ordered PtS0.5Te0.5, freestanding sheet, uniaxial strain εxx = +1%, x ∥ shortest lattice vector by DFT-PBEsol (remark: doubtful) => work function 4.62 eV
SnSiSe4, sheet by DFT-PBEsol => work function 5.53 eV
SnMoS2Se2, freestanding sheet by DFT (LDA) (remark: doubtful) => work function 5.65 eV
TaWSTe3, freestanding sheet by DFT-PBE (remark: doubtful) => work function 4.77 eV
FePS4, sheet, on the lattice of NiPS4 by DFT-PBE => work function 5.24 eV
TiSSe, freestanding sheet, lattice fixed to that of MoSSe by DFT-PBE (remark: doubtful) => work function 5.04 eV
WVS2Se2, freestanding sheet by PBE+rVV10L => work function 5.53 eV
iridium ruthenium chloride IrRuCl6, freestanding sheet, uniaxial strain εxx = +2%, x ∥ shortest lattice vector by DFT-PBEsol => work function 5.83 eV
Ta3S5Te, freestanding sheet by DFT-PBE (remark: doubtful) => work function 5.22 eV
MoSSe, freestanding sheet by DFT-PBEsol (remark: doubtful) => work function 4.48 eV
hafnium titanium molybdenum sulfide HfTiMoS6, freestanding sheet, lattice fixed to that of HfSnMoS6 by DFT-PBEsol => work function 5.84 eV
manganese iron telluride MnFeTe2, freestanding sheet by DFT-PBEsol => work function 4.40 eV
GeBi2Se2Te2, freestanding sheet, uniaxially strained in-plane by +2%, normal to a shortest lattice vector, remaining dimensions unchanged by PW91 (remark: doubtful) => work function 4.61 eV
Mo2ReS5Se, sheet by DFT-PBE (remark: doubtful) => work function 4.49 eV
ordered Hf0.5Zr0.5BiBr, freestanding sheet, biaxially strained in plane by +0.5% by DFT (LDA) => work function 4.47 eV
hafnium tin selenide HfSnSe10, freestanding sheet by DFT-HSE06 (remark: doubtful: this k-mesh is coarse for a metal) => work function 5.56 eV
TiSnS2Se2, sheet, on the lattice of HfSnS2Se2 by DFT (LDA) => work function 6.22 eV
titanium tin tantalum sulfide TiSnTaS6, freestanding sheet, biaxially strained in plane by +1.2% by DFT-r2SCAN (remark: doubtful) => work function 5.82 eV
tungsten rhenium telluride WReTe4, freestanding sheet by DFT-PBE => work function 4.38 eV
WS2, sheet, +1.5% uniaxial strain in its plane, at right angles to a shortest lattice vector by DFT-PBEsol => work function 5.58 eV
GaNbTe2Se2, sheet by PBEsol+SOC (remark: doubtful) => work function 5.05 eV
tungsten rhenium selenide WReSe4, freestanding sheet, biaxially strained in plane by +1.2% by DFT-PBEsol => work function 4.74 eV
GeGa2Te4, sheet by DFT-PBE (remark: doubtful) => work function 5.06 eV
tantalum tungsten sulfide TaWS4, freestanding sheet, biaxially strained in plane by -1.5% by DFT (LDA) => work function 6.12 eV